Simulation summary

crystal & symmetry & system & functional & remark & result & expt. \\
\hline
SnNbSe$_2$Te$_2$ & - & nanosheet, +4.8% biaxial strain in its plane & DFT-PBE & doubtful & vacuum work function 5.10 eV & - \\
SnCa$_2$Sb & Amm2 & +0.8% biaxial strain in the (010) plane & MACE-MPA-0 (machine-learned potential) & - & average volume per atom 30.4 A^3/atom & - \\
WSSe & - & nanosheet & DFT-PBE & - & E$_f$ -0.70 eV per atom & - \\
Sn3GeO8 & Cmmm & -3% uniaxial strain along [001] & HSE06@PBE & - & calculated direct band gap 2.575 eV & - \\
SnAu$_2$Ag & F$\bar{4}$3m & - & SevenNet-0 (machine-learned potential) & - & average volume per atom 19.8 A^3/atom & - \\
Ca$_2$GeO$_4$ (calcium orthogermanate) & P6$_3$mc & - & LAK & doubtful: it includes the strain energy of another functional's geometry & structural energy difference relative to the P21/c form 306.1 meV atom⁻¹ & - \\
SnS & F-43m & - & PW91 & doubtful: it includes the strain energy of another functional's geometry & structural energy difference relative to the Pnma form 270.1 meV atom⁻¹ & - \\
GaCdCuO$_3$ & P3m1 & - & WC & doubtful: it includes the strain energy of another functional's geometry & E$_f$ -1.02 eV per atom & - \\
BiCuK$_2$I$_6$ & Fm$\bar{3}$m & - & DFT-PBE & - & average electron effective mass 0.20 m_e & - \\
Ba$_2$OCl$_2$ & Ibam & - & PBE0@PBE & - & calculated direct band gap 5.480 eV & - \\
NbV$_2$TiO$_8$ & Pmmm & -1.6% uniaxial strain along [100] & DFT-PBE & - & calculated band gap E$_g$ 0.00 eV & - \\
ordered Ta$_{0.5}$Nb$_{0.5}$N & Pmma & - & vdW-DF & - & near-Fermi-level density of states (DOS, window half-width ≈ 0.2 eV) 0.181 states/eV per atom & - \\
rock-salt ErSb & Fm-3m & -2% biaxial strain in the (111) plane & DFT (LDA) & - & near-Fermi-level density of states (DOS, window half-width ≈ 0.2 eV) 8.387 states/eV per atom; average v$_F$ 0.428 10⁵ m/s; electron spin polarization in an energy window around E$_F$ -94.49 %; largest local magnetic moment (spin contribution) 2.518 Bohr magnetons & unstrained ErSb (Fm-3m): ordered moment = 7 μB (for Er) \\
InGaO2 & P4mm & - & DFT (LDA) & doubtful: it includes the strain energy of another functional's geometry & E$_f$ -1.22 eV per atom & - \\
GeY2S4 & I-4m2 & +2.25% uniaxial strain along [001] & MACE-MPA-0 (machine-learned potential) & - & E(ε) − E(0) 4.265 meV atom⁻¹; axial stress under uniaxial loading (tensile positive) 2.427 GPa & - \\
TiN (titanium nitride) & - & - & DFT-PBE & without LO-TO splitting & highest optical phonon frequency at Γ 506 cm^-1 & - \\